Simulation summary

We ran r2SCAN+D3(BJ) on the (10-10) surface plane of cadmium cyanamide (CdCN2) (space group R-3m) (6.1 Å film) and found that its surface energy is 0.93 J/m2.
We ran r²SCAN on ThCd2 (10-11) (space group P6/mmm) (8.0 Å film) and found that its mean distance to the closest neighbouring atom is 3.054 angstrom, its z_max − z_min of the slab's atomic positions is 6.003 angstrom and its min. internuclear distance is 2.929 angstrom.
We ran r²SCAN on neutral antisite Sb on the Tl sublattice (Sb_Tl) in TlInSb4 (space group P6/mmm) (36-atom cell) and found that its avg. 1NN radial relaxation around the defect (+ outward, − inward) is -0.049 angstrom and its max. displacement of host atoms is 0.190 angstrom.
We ran HSE06 on a neutral vacant Hf site (Va_Hf) in HfTiZnGa (space group I-4m2) (32-atom cell, from the pure elements) (remark: doubtful: it includes the strain energy of another functional's geometry) and found that its energy of formation is 1.71 eV.
We ran PET-OMAD-S (machine-learned potential) on Cd2Hg4S3Se3 (space group Cm) and found that its K0 is 54 GPa.
When a neutral interstitial Li atom (Li_i) in MgMnO2 (space group C2/m) (32-atom cell) is calculated with PBEsol (remark: doubtful: the moment doesn't fit the electron count, so bands are partly filled on this k-mesh), the total spin magnetic moment of the cell is 0.550 Bohr magnetons and the maximum local spin moment is 4.200 Bohr magnetons.
We ran HSE06 on Mn2NiAl3 (110) (space group P4/mmm) (5.9 Å film) and found that its computed VBM–CBM gap is 0.00 eV.
When V2Cr2GaSe8 (110) (space group Imm2) (10.1 Å film) is calculated with r2SCAN+rVV10 (remark: doubtful: it includes the strain energy of another functional's geometry), the surface energy is 0.43 J/m2.
We ran PBEsol on Au5Ag (space group Amm2) (remark: doubtful) and found that its near-Fermi-level density of states (DOS, window half-width ≈ 0.4 eV) is 0.309 states/eV per atom.
When La5TlSeS3 (space group Cm) is calculated with r²SCAN, the near-Fermi-level density of states (DOS, window half-width ≈ 0.4 eV) is 0.457 states/eV per atom and the energy of mixing ΔE_mix (reference states: La5TlSe4 and La5TlS4, both in space group I4/m) is 4.705 meV atom⁻¹.
When a neutral Mo-on-Ta antisite in TiTaMo2 (space group P4/mmm) (32-atom cell) is calculated with r2SCAN+SOC, the near-Fermi-level density of states (DOS, window half-width ≈ 0.4 eV) is 1.138 states/eV per atom.
When the (010) surface of Y2CoSi2 (space group C2/m) (6.1 Å film) is calculated with HSE06, the computed VBM–CBM gap is 0.00 eV.